Computed values

[rSCAN] ZnMgO2 [P3m1], +3% strain applied along the [11-20] axis: average electron effective mass = 0.27 m_0